Computed values

r²SCAN run on reduced-density amorphous InGaZnO₄ (ρ = 5.24 g cm⁻³), In atom (bonded to 5 O; to 6 O without the defect; 3.78 Å from the defect) at an O vacancy (charge +2; the missing O was bonded to 2 In and 1 Zn; nearest metals In at 2.0 Å, In at 2.1 Å, Zn at 2.3 Å, Ga at 3.1 Å and Zn at 3.2 Å) (remark: not checked against measurements; a learned potential made the glass; includes a lasting rearrangement of the glass; without the cell's charged background, about 0.2 eV higher per unit of positive charge; with the core hole its sign may differ) finished: initial-state indium 1s core-electron binding energy minus its mean value in the film without defects = 0.26 eV, initial-state indium 1s core-electron binding energy minus that of the same atom without the defect = 0.40 eV